Within r²SCAN, Hf$_{3}$CoSi$_{3}$ [Cmcm] is found to have a computed band gap E$_{g}$ of 0.00 eV. Within HSE, Fe$_{2}$C$_{7}$O$_{7}$S$_{2}$ [Pnma] is found to have a computed band gap E$_{g}$ of 3.60 eV. BiIn16V15O64 [P1] was studied in HSE, where its computed band gap E$_{g}$ equals 3.41 eV. Within HSE, SnNb$_{6}$S$_{14}$ [R3] is found to have a computed band gap E$_{g}$ of 0.17 eV. Within HSE, cubic Sr₂CoTaO₆ [Fm3̄m] is found to have a computed band gap E$_{g}$ of 3.99 eV. Within HSE, Zn3BeTe4 [P-43m] is found to have a computed band gap E$_{g}$ of 2.78 eV. Within HSE, half-Heusler NbIrGe is found to have a computed band gap E$_{g}$ of 1.30 eV. Within HSE, Nd$_{8}$PaO$_{4}$(AsO$_{4}$)$_{7}$ [P1] (remark: 4f levels left out) is found to have a computed band gap E$_{g}$ of 5.19 eV. Within G0W0 with spin-orbit coupling, Hg$_{3}$Cd$_{4}$O$_{6}$(OH)Cl [C2/m] is found to have a computed band gap E$_{g}$ of 2.46 eV. Within DD-RSH-CAM with spin-orbit coupling, wurtzite MgTe is found to have a computed band gap E$_{g}$ of 3.73 eV. In experiments on MgTe (P63mc), the band gap is 3.49 eV (β, wurtzite, direct). Within vdW-DF-cx, SrCaN [C2/m] is found to have a computed band gap E$_{g}$ of 0.00 eV. Within HSE, SnGeTe2 [Pmn21] is found to have a computed band gap E$_{g}$ of 0.22 eV. Within DD-RSH-CAM with spin-orbit coupling, BaLuHO$_{2}$ [P4/mmm] is found to have a computed band gap E$_{g}$ of 4.77 eV. Within HSE, CuO$_{2}$ [Pnnm] is found to have a computed band gap E$_{g}$ of 0.00 eV. MgRu$_{8}$Ga$_{23}$ [C2/m] was studied in r²SCAN, where its computed band gap E$_{g}$ equals 0.00 eV. Within HSE, alpha-LiAlO$_{2}$ [R$\bar{3}$m] is found to have a computed band gap E$_{g}$ of 8.42 eV.